Computed values

- WMo2O9 (space group P-3m1): DFT-r2SCAN (remark: doubtful: the cell and its end members may not have kept one structure) enthalpy of mixing ΔH_mix from the Pm-3m end members WO3 and MoO3 1.381 meV atom⁻¹
- ordered Mo0.25W0.75O3 (space group Im-3m): DFT-r2SCAN (remark: doubtful: the cell and its end members may not have kept one structure) enthalpy of mixing ΔH_mix from the Pm-3m end members WO3 and MoO3 1.122 meV atom⁻¹